Computed values

compound	symmetry	theory	remark	heat of formation [eV/atom]	lab value
Mg3Cu3S4Te2	No. 156	MS0	-	-0.53	-
Pt3In2Cu	No. 164	OFR2	-	-0.17	-
MoSiB4	No. 71	PET-OMat-S (machine-learned potential)	-	0.09	-
YPtP	No. 187	PET-OMAD-S (machine-learned potential)	-	-1.42	-
Ta2HfC3	No. 71	rSCAN	doubtful: it includes the strain energy of another functional's geometry	-0.93	-
HfTi2PtAu2Al3	No. 38	SevenNet-0 (machine-learned potential)	-	-0.70	-
ScHfW4	No. 216	HSE06	doubtful: it includes the strain energy of another functional's geometry	-0.01	-
B3PSb2	No. 156	LDA	-	0.22	-
HfMoTi2S8	No. 156	r2SCAN	doubtful: it includes the strain energy of another functional's geometry	-1.35	-
CdPbSnS3	No. 31	PBEsol	-	-0.52	-
Mg6CdO7	I4/mmm	PBEsol	-	-2.51	-
LiScSeTe	No. 156	r2SCAN	-	-1.58	-
Mg2Nb2Zr	No. 139	PET-OMAD-S (machine-learned potential)	-	0.18	-
Nb2PtPd3	Pmm2	BLYP	-	-0.51	-
Ti4VMo3C4	No. 160	HSE06	-	-0.48	-
ordered CuGa2AsSe0.5S1.5	No. 5	PET-MAD-S 1.6 (machine-learned potential)	-	-0.58	-
LuSc5N6	No. 164	r2SCAN	-	-2.17	-
CuSn2Sb	No. 166	PET-OMat-S (machine-learned potential)	-	0.10	-
YPd2ZnGa2	No. 164	PBEsol	-	-0.70	-
Pt2CuGa	No. 47	WC	-	-0.43	-
HfAuCuAl	No. 216	MACE-MPA-0 (machine-learned potential)	-	-0.40	-
Zr3N2	No. 167	LDA	doubtful: it includes the strain energy of another functional's geometry	-1.83	-
Sc6Ni2RuIr3	C2/m	r2SCAN	-	-0.87	-
Cu2SnCl6	No. 148	r2SCAN	doubtful: it includes the strain energy of another functional's geometry	-0.89	-
Ba2AuInO4	No. 123	LAK	doubtful: it includes the strain energy of another functional's geometry	-2.21	-
AuIn2	I4/mcm	TM	-	-0.16	AuIn2 (Fm-3m): formation enthalpy -18 kcal/mol, or -0.26 eV/atom (298.15 K)
ZnY2O4	No. 227	PBEsol	-	-2.84	-
AgInSnTe2Se2	No. 1	r2SCAN	-	-0.39	-
CsCuSe	No. 63	AM05	doubtful: it relaxed to a cell whose proportions differ from the given one's by over 8%	-0.60	-
Li2AgSn	No. 225	r2SCAN	-	-0.29	-
CrMn2Pt	P4/mmm	TM	doubtful	-0.23	-
TaRh3	No. 194	PBEsol	-	-0.60	-